Simulation summary

At the HSE06 on r²SCAN geometries level, a Zn atom (bonded to 5 O; to 6 O without the defect; 2.58 Å from the defect) at an O vacancy (charge 0; the missing O was bonded to 1 In, 1 Ga and 2 Zn; nearest metals Ga at 1.5 Å, Zn at 1.7 Å, In at 2.3 Å, Zn at 2.6 Å and Zn at 3.3 Å) in a-InGaZnO$_{4}$ (remark: such values missed their lab check; a learned potential made the glass) shows a nuclear quadrupole coupling constant C_Q of ⁶⁷Zn of 23.0 MHz.